Simulation summary

- Co2PtCu2Al5 (space group P4mm), neutral Co vacancy (site 2 of 2), 40-atom cell: PBEsol density of electronic states g(E) within roughly 0.4 eV on either side of the Fermi level 0.386 states/eV per atom, spin polarisation in the vicinity of the Fermi level 0.66 %, net spin magnetic moment per cell 2.662 μB, max. atomic spin moment ms 0.477 μB
- orthorhombic ordered Sn0.5Si0.5O2 (space group #20), (110) surface, 5.1 Å film: PBEsol ionization potential (IP) 8.26 eV
- monoclinic BaSeS (space group #9): PBE+D3 transverse wave speed cT in a polycrystalline solid 1.694 km/s, ΘD (elastic) 179.6 K
- cubic aluminum arsenide (space group #205), neutral arsenic vacancy, 32-atom cell: PBE0 (remark: doubtful) calculated widest gap in the density of states around EF 0.578 eV, net spin magnetic moment per cell 1 μB; vs experiment: undoped AlAs (F-43m): band gap 2.16 eV (approximate)